Compound	Space group	System	Method	Remark	Result	expt.
coloradoite (mercury(II) telluride)	-	-	PBEsol	doubtful	lattice constant a 6.512 Å	a = 6.429 Å (sphalerite, 298 K)
Ge3Si7	P1	-	PBEsol	-	lattice constant a 3.896 Å; lattice constant b 3.899 Å; lattice constant c 16.05 Å	-
MgInAlO4	Imma	indium-site germanium, 1 in 4	r2SCAN	-	lattice constant a 5.894 Å; lattice constant b 6.116 Å; lattice constant c 8.518 Å; mean distance from the doped site to its 6 nearest neighbours 1.940 Å; change in volume per atom -1.479 %	-
PtPdSi	I-4m2	-	PBEsol	-	lattice constant a 4.023 Å; lattice constant c 5.619 Å	-
Nb4C3N	P-6m2	-	r2SCAN	-	lattice constant a 6.061 Å; lattice constant c 2.862 Å	-
Hf2Ta3NbN6	P-6m2	-	PBEsol	-	lattice constant a 2.992 Å; lattice constant c 16.60 Å	-
Li2TaNbO6	R-3	niobium-site titanium, 1 in 4	PBEsol	-	lattice constant a 5.148 Å; lattice constant c 13.71 Å; mean distance from the doped site to its 6 nearest neighbours 1.961 Å; change in volume per atom -0.779 %	-
Zn2SnGeN4	Pc	-	PBE	-	lattice constant a 5.399 Å; lattice constant b 6.670 Å; lattice constant c 5.699 Å; density 6.118 g/cm³; mean distance to the nearest neighbour 1.969 Å; β of the conventional cell 90.06 °	-
MgZnO2	P3m1	-	PBEsol	-	lattice constant a 3.267 Å; lattice constant c 5.129 Å; density 4.261 g/cm³; mean distance to the nearest neighbour 1.973 Å; shortest distance between two atoms 1.965 Å	-
InGaAsBi	R3m	-	r2SCAN	-	lattice constant a 4.402 Å; lattice constant c 21.57 Å	-
Z phase (NbCrN)	-	-	PBE	-	lattice constant a 3.021 Å; lattice constant c 7.374 Å; density 7.843 g/cm³; mean distance to the nearest neighbour 2.073 Å; shortest distance between two atoms 2.032 Å	a = 3.037, c = 7.391 Å (Z-phase)
K4NaCl5	R-3m	I substituting for Cl (site 2 of 3), 1 in 15	PBE	-	lattice constant a 4.448 Å; lattice constant c 54.81 Å; mean distance from the doped site to its 6 nearest neighbours 3.382 Å; change in volume per atom 2.848 %	-
RbLaAu4O8	I-4	-	PBEsol	-	lattice constant a 6.286 Å; lattice constant c 10.19 Å	-
Ga3Al2NP4	R3m	S substituting for P (site 3 of 4), 25% S	r2SCAN	-	lattice constant a 3.744 Å; lattice constant c 46.02 Å; mean distance from the doped site to its 4 nearest neighbours 2.436 Å; change in volume per atom 0.882 %	-
Y3Sc2AlN6	P3m1	-	PBE	-	lattice constant a 3.300 Å; lattice constant c 16.05 Å	-
AgCuAl2	Pmmm	-	PBEsol	-	lattice constant a 2.786 Å; lattice constant b 3.011 Å; lattice constant c 6.962 Å	-